DFT results

Sr2TaO6B (space group P2_1, monoclinic) by r²SCAN -> V/N 13 Å³/atom